Calculations on thermal ALD of ZrSi2 on Si-terminated ZrSi2(021) (axes c < a < b) from ZrCp2Cl2, then Si2H6 (doses: 10 Pa for 2 s then 100 Pa for 10 s, with 5 s purges) with a mean-field microkinetic model on RPBE//rev-vdW-DF2 (worse than guessing on published processes) (remark: this model missed its lab check; the model has no sink for the precursor's carbon, so any that stays limits growth; no growth of ZrSi2; that may be false, as this functional puts deposition too far uphill) yield a net GPC (Si, 100 °C) of 0.00 atoms/nm², a net GPC (Zr, 100 °C) of 0.00 atoms/nm², a net GPC (Si, 200 °C) of 0.00 atoms/nm², a net GPC (Zr, 200 °C) of 0.00 atoms/nm², a net GPC (Si, 300 °C) of 0.00 atoms/nm² and a net GPC (Zr, 300 °C) of 0.00 atoms/nm².
With a mean-field microkinetic model on rev-vdW-DF2 (worse than guessing on published processes), we obtain for thermal ALD of TiSi2 on Si/Ti-terminated C54-TiSi2(131) (axes a < b < c) from TiI4, then Si2Cl6, then H2 (doses: 10 Pa for 2 s then 100 Pa for 10 s then 100 Pa for 10 s, with 5 s purges) (remark: this model missed its lab check; no growth of TiSi2; that may be false, as this functional puts deposition too far uphill; not yet steady) a net GPC (Si, 400 °C) of -0.0051 atoms/nm² and a net GPC (Ti, 400 °C) of 0.00 atoms/nm².